First-principles data

low-density non-crystalline InGaZnO4 (mass density 5.24 g/cm³), Ga atom (bonded to 5 O; 3.09 Å from the defect) at interstitial H (charge -1; as H on metal; nearest metals Ga at 1.6 Å, In at 2.0 Å, Ga at 2.9 Å, Ga at 3.1 Å and Ga at 3.1 Å)
functional: HSE06 on r2SCAN geometries
remark: such values missed their lab check; a learned potential made the glass; usually not the lowest form at this charge
quadrupole coupling C_Q of ⁷¹Ga: 18.0 MHz

amorphous In-Ga mixed oxide with a molar In-to-Ga ratio of 1:5, Ga atom (bonded to 4 O at 1.85 to 1.89 Å) (the lower in coupling of 2 such), defect-free, quenched sample 2
functional: LAK on r2SCAN geometries
remark: such values missed their lab check; a learned potential made the glass
quadrupole coupling C_Q of ⁷¹Ga: 12.0 MHz

amorphous Ga-Zn mixed oxide with a molar Ga-to-Zn ratio of 1:5, Ga atom (bonded to 4 O; 3.25 Å from the defect) at interstitial H (charge -1; as a hydroxyl; nearest metals Zn at 2.4 Å, Zn at 2.4 Å, Zn at 2.4 Å, Ga at 2.9 Å and Zn at 2.9 Å)
functional: LAK on r2SCAN geometries
remark: such values missed their lab check; a learned potential made the glass; metals trap two of the electrons, and in HSE06 such forms are almost never as stable as charge +1
quadrupole coupling C_Q of ⁷¹Ga: 10.7 MHz

amorphous Ga-Zn mixed oxide with a molar Ga-to-Zn ratio of 2:1, Ga atom (bonded to 4 O at 1.82 to 1.87 Å), defect-free, quenched sample 2
functional: LAK on r2SCAN geometries
remark: such values missed their lab check; a learned potential made the glass
quadrupole coupling C_Q of ⁷¹Ga: -16.6 MHz

amorphous In-Ga-Zn-O (In:Ga:Zn = 3:1:2), Ga atom (bonded to 5 O; 3.15 Å from the defect) at an O vacancy (charge +2; the missing O was bonded to 2 In and 1 Ga; nearest metals Ga at 2.4 Å, In at 2.6 Å, Ga at 3.2 Å, In at 3.3 Å and Zn at 3.4 Å)
functional: LAK on r2SCAN geometries
remark: such values missed their lab check; a learned potential made the glass
quadrupole coupling C_Q of ⁷¹Ga: 20.6 MHz

amorphous In-Ga mixed oxide with a molar In-to-Ga ratio of 3:1, Ga atom (bonded to 4 O; 3.29 Å from the defect) at interstitial H (charge +1; as a hydroxyl; nearest metals In at 2.6 Å, In at 2.7 Å, In at 2.8 Å, In at 2.9 Å and In at 3.0 Å)
functional: LAK on r2SCAN geometries
remark: such values missed their lab check; a learned potential made the glass; includes a lasting rearrangement of the glass; the sign means little, as η is near 1
quadrupole coupling C_Q of ⁷¹Ga: 20.0 MHz

amorphous In-Ga-Zn oxide (In:Ga:Zn = 1:3:6), Ga atom (bonded to 4 O at 1.80 to 1.98 Å), defect-free, quenched sample 2
functional: r2SCAN with semicore states
remark: such values missed their lab check; a learned potential made the glass
quadrupole coupling C_Q of ⁷¹Ga: 32.7 MHz

amorphous In-Ga-Zn oxide (In:Ga:Zn = 1:1:4), Ga atom (bonded to 4 O; 3.53 Å from the defect) at an O vacancy holding one H (charge -1; as H on metal; the missing O was bonded to 1 In and 3 Zn; nearest metals Ga at 1.5 Å, In at 1.8 Å, Zn at 2.5 Å, Zn at 2.6 Å and Zn at 3.3 Å)
functional: HSE06 on r2SCAN geometries
remark: such values missed their lab check; a learned potential made the glass; metals trap two of the electrons, and in HSE06 such forms are almost never as stable as charge +1
quadrupole coupling C_Q of ⁷¹Ga: -13.6 MHz

amorphous In-Ga mixed oxide with a molar In-to-Ga ratio of 1:1, Ga atom (bonded to 5 O; 2.94 Å from the defect) at an O vacancy holding one H (charge -1; as H on metal; the missing O was bonded to 1 In and 2 Ga; nearest metals Ga at 1.9 Å, Ga at 2.0 Å, In at 2.2 Å, In at 3.1 Å and Ga at 3.2 Å)
functional: r²SCAN
remark: such values missed their lab check; a learned potential made the glass; it may ionize in a larger cell; metals trap two of the electrons, and in HSE06 such forms are almost never as stable as charge +1
quadrupole coupling C_Q of ⁷¹Ga: -11.3 MHz
field-gradient asymmetry η: 0.77

amorphous Ga-Zn mixed oxide with a molar Ga-to-Zn ratio of 5:1, Ga atom (bonded to 4 O; 3.76 Å from the defect) at an O vacancy holding one H (charge -1; as H on metal; the missing O was bonded to 3 Ga; nearest metals Ga at 1.6 Å, Ga at 1.8 Å, Ga at 2.1 Å, Ga at 3.4 Å and Ga at 3.4 Å)
functional: LAK on r2SCAN geometries
remark: such values missed their lab check; a learned potential made the glass; metals trap two of the electrons, and in HSE06 such forms are almost never as stable as charge +1
quadrupole coupling C_Q of ⁷¹Ga: 21.4 MHz

amorphous In-Ga-Zn-O (In:Ga:Zn = 1:4:1), Ga atom (bonded to 5 O; 2.83 Å from the defect) at an O vacancy holding one H (charge -1; as H on metal; the missing O was bonded to 3 Ga; nearest metals Ga at 1.8 Å, Ga at 2.2 Å, Ga at 2.4 Å, Ga at 2.8 Å and Zn at 3.2 Å)
functional: r²SCAN
remark: such values missed their lab check; a learned potential made the glass; it may ionize in a larger cell; metals trap two of the electrons, and in HSE06 such forms are almost never as stable as charge +1; the sign means little, as η is near 1
quadrupole coupling C_Q of ⁷¹Ga: 16.3 MHz
field-gradient asymmetry η: 0.99

amorphous Ga2O3, Ga atom (bonded to 6 O; 3.57 Å from the defect) at interstitial H (charge -1; as H on metal; nearest metals Ga at 1.6 Å, Ga at 2.0 Å, Ga at 2.7 Å, Ga at 2.8 Å and Ga at 3.2 Å)
functional: r²SCAN
remark: such values missed their lab check; a learned potential made the glass; usually not the lowest form at this charge
quadrupole coupling C_Q of ⁷¹Ga: -13.5 MHz
field-gradient asymmetry η: 0.49

amorphous In-Ga-Zn-O (In:Ga:Zn = 4:2:3), Ga atom (bonded to 4 O and 1 H; to 4 O without the defect; 1.76 Å from the defect) at an O vacancy holding one H (charge -1; as H on metal; the missing O was bonded to 1 In, 1 Ga and 2 Zn; nearest metals Zn at 1.6 Å, In at 2.0 Å, In at 2.2 Å, Zn at 2.3 Å and Ga at 3.0 Å)
functional: r²SCAN
remark: such values missed their lab check; a learned potential made the glass; it may ionize in a larger cell; metals trap two of the electrons, and in HSE06 such forms are almost never as stable as charge +1
quadrupole coupling C_Q of ⁷¹Ga: 9.7 MHz
field-gradient asymmetry η: 0.44

amorphous In-Ga-Zn-O (In:Ga:Zn = 3:1:1), Ga atom (bonded to 4 O at 1.84 to 1.88 Å), defect-free, quenched sample 3
functional: LAK on r2SCAN geometries
remark: such values missed their lab check; a learned potential made the glass
quadrupole coupling C_Q of ⁷¹Ga: -17.6 MHz

amorphous In-Ga-Zn-O (In:Ga:Zn = 1:2:1), Ga atom (bonded to 4 O; to 5 O without the defect; 2.69 Å from the defect) at an O vacancy (charge +2; the missing O was bonded to 3 Ga; nearest metals Ga at 2.5 Å, Ga at 2.7 Å, Ga at 3.3 Å, Zn at 3.3 Å and Zn at 3.4 Å)
functional: HSE06 on r2SCAN geometries
remark: such values missed their lab check; a learned potential made the glass; includes a lasting rearrangement of the glass
quadrupole coupling C_Q of ⁷¹Ga: -14.2 MHz

amorphous In-Ga-Zn-O (In:Ga:Zn = 2:3:1), Ga atom (bonded to 4 O; 3.96 Å from the defect) at an O vacancy holding one H (charge +1; as H on metal; the missing O was bonded to 1 In, 2 Ga and 1 Zn; nearest metals Ga at 2.0 Å, Ga at 2.2 Å, Zn at 2.2 Å, In at 2.6 Å and Ga at 2.9 Å)
functional: HSE06 on r2SCAN geometries
remark: such values missed their lab check; a learned potential made the glass; includes a lasting rearrangement of the glass
quadrupole coupling C_Q of ⁷¹Ga: 17.2 MHz

amorphous Ga-Zn mixed oxide with a molar Ga-to-Zn ratio of 1:2, Ga atom (bonded to 4 O; 3.52 Å from the defect) at interstitial H (charge -1; as H on metal; nearest metals Ga at 1.5 Å, Zn at 2.2 Å, Zn at 2.3 Å, Zn at 2.9 Å and Zn at 3.4 Å)
functional: LAK on r2SCAN geometries
remark: such values missed their lab check; a learned potential made the glass; usually not the lowest form at this charge
quadrupole coupling C_Q of ⁷¹Ga: -14.8 MHz

amorphous In-Ga-Zn-O (In:Ga:Zn = 2:2:1), Ga atom (bonded to 4 O; 3.04 Å from the defect) at interstitial H (charge -1; as H on metal; nearest metals Ga at 1.8 Å, In at 2.0 Å, In at 2.7 Å, In at 3.0 Å and Ga at 3.0 Å)
functional: LAK on r2SCAN geometries
remark: such values missed their lab check; a learned potential made the glass; usually not the lowest form at this charge; the sign means little, as η is near 1
quadrupole coupling C_Q of ⁷¹Ga: -13.9 MHz

amorphous In-Ga-Zn oxide (In:Ga:Zn = 2:1:1), Ga atom (bonded to 4 O; 3.37 Å from the defect) at an O vacancy (charge 0; the missing O was bonded to 2 Ga and 1 Zn; nearest metals Zn at 1.5 Å, Ga at 1.6 Å, Ga at 2.3 Å, Ga at 2.5 Å and Ga at 3.4 Å)
functional: r²SCAN
remark: such values missed their lab check; a learned potential made the glass
quadrupole coupling C_Q of ⁷¹Ga: 11.1 MHz
field-gradient asymmetry η: 0.25

amorphous In-Ga mixed oxide with a molar In-to-Ga ratio of 1:2, Ga atom (neighbours O at 1.89, 1.93, 1.94, 1.97 and 2.22 Å; nearest metal In at 2.99 Å; 2.28 Å from the defect) at interstitial H (charge +1; as a hydroxyl; nearest metals Ga at 2.3 Å, In at 2.5 Å, In at 2.5 Å, Ga at 2.7 Å and Ga at 2.9 Å)
functional: LAK on r2SCAN geometries
remark: such values missed their lab check; a learned potential made the glass
quadrupole coupling C_Q of ⁷¹Ga: 29.0 MHz
field-gradient asymmetry η: 0.53

amorphous In-Ga-Zn-O (In:Ga:Zn = 2:1:2), Ga atom (bonded to 5 O at 1.85 to 2.02 Å), defect-free, quenched sample 3
functional: r²SCAN
remark: such values missed their lab check; a learned potential made the glass; the sign means little, as η is near 1
quadrupole coupling C_Q of ⁷¹Ga: -11.0 MHz
field-gradient asymmetry η: 0.91

amorphous In-Ga-Zn oxide (In:Ga:Zn = 5:1:3), Ga atom (bonded to 5 O; 3.11 Å from the defect) at an O vacancy (charge +2; the missing O was bonded to 3 In; nearest metals In at 2.1 Å, In at 2.4 Å, In at 2.5 Å, Ga at 3.1 Å and Zn at 3.5 Å)
functional: r²SCAN
remark: such values missed their lab check; a learned potential made the glass
quadrupole coupling C_Q of ⁷¹Ga: -11.1 MHz
field-gradient asymmetry η: 0.24